Computed values

Formula	Space group	measured	Theory	Energy of formation [eV per atom]
Mo3RhN	Pm-3m	-	r²SCAN	-0.17
La1 Ni9 Zn2	#127	-	r²SCAN	-0.18
LaCoPdP2	P4/nmm	-	r²SCAN	-1.07
Ce3 K2 S6	#12	-	r2SCAN+rVV10	-2.10
Mo1 W2	#139	-	r²SCAN	0.00
NiAu2GaO6	C2/c	-	r2SCAN+U	-0.81
Mg4 Sc1 Zr1	#47	-	r²SCAN	0.04
Ba2TaAs3	Cmce	-	r2SCAN+rVV10	-1.09
Ba1 Ge1 O6 Re1	#149	-	r²SCAN	-2.16
In1 O1 Y3	#139	-	r²SCAN	-1.52
O9 Se3 Sm2	#2	O9 Se3 Sm2 (phase not stated): formation enthalpy = -2827 kJ/mol (298.15 K, calorimetry)	r²SCAN	-2.02
Br4 K2 V1	#65	-	r2SCAN+U+rVV10	-1.60